DFT results

According to DFT (r2SCAN), Sn3Zr5S (P63/mcm) has a volume of 21 Å³/atom.